Computed values

LAK on r2SCAN geometries predicts that an O atom (bonded to 3 In and 1 Zn at 2.15 to 2.23 Å) in amorphous oxide with a metal composition of In:Ga:Zn = 2:2:1 (defect-free, quenched sample 7) (remark: such values missed their lab check; a learned potential made the glass) has a NQCC C_Q for ¹⁷O of 2.04 MHz.
binary-encounter-Bethe (BEB) theory on Hartree-Fock orbitals with an ωB97M-V threshold gives gaseous HfCl4(NHMe2) (name: tetrachloro(dimethylamine)hafnium) (remark: not checked against measurements; Hartree-Fock's electronic state may differ from DFT's) a k_ion (Maxwellian electrons, kBT = 2 eV) of 3.3e-16 m³/s, a k_ion (Maxwellian electrons, kBT = 3 eV) of 3.5e-15 m³/s, a k_ion (Maxwellian electrons, kBT = 5 eV) of 2.7e-14 m³/s and a k_ion (Maxwellian electrons, kBT = 10 eV) of 1.5e-13 m³/s.
r2SCAN predicts that a Sb_2O≡Ga• centre near the interface of Al2O3 on Ga-terminated GaSb(001) (0.2 Å into the GaSb from interface 1, the upper cation-terminated (001) face of GaSb against Al2O3, total charge 0, reaction: Ga• + H2 → Ga-H + H) (remark: one path at one site in one model; the released atom ends up bonded, not free; the products have a lower arrangement; not checked against measurements) has a reverse reaction barrier of 0.79 eV and a total-energy change from initial to final state of 0.45 eV.
transition-state theory on r2SCAN+rVV10 gives the reaction nPrCOOH → C4H7O2* + H* (by O-H scission, opening one of the surface's Si-O bonds; nPrCOOH = butanoic acid) on methylated amorphous SiO2 (a model of SiOCH), with 2.8 Si-CH3 and 1.4 OH per nm² (1.45 nm² cell, gas at 10 Pa) (remark: this method missed its lab check on sticking probabilities; one patch of a glass that a learned potential made; the product can fall back, so it assumes a further step that takes 1 s; the slab may have a lower form; with estimated vibrations) a common logarithm of the net per-site reaction rate in s⁻¹ at 150 °C, competition from other reactions ignored of -14.2, a common logarithm of the net per-site reaction rate in s⁻¹ at 250 °C, competition from other reactions ignored of -14.3, a common logarithm of the net per-site reaction rate in s⁻¹ at 350 °C, competition from other reactions ignored of -14.4 and a common logarithm of the net per-site reaction rate in s⁻¹ at 450 °C, competition from other reactions ignored of -14.4.